Computed values

According to ωB97X-D3(BJ), the transition state of the gas-phase ligand exchange ReCl5 + SiH2Cl2 → ReHCl4 + SiHCl3 (triplet path) has a summed atomic spin populations Σρ_spin of the reactant 1 fragment of 2.00.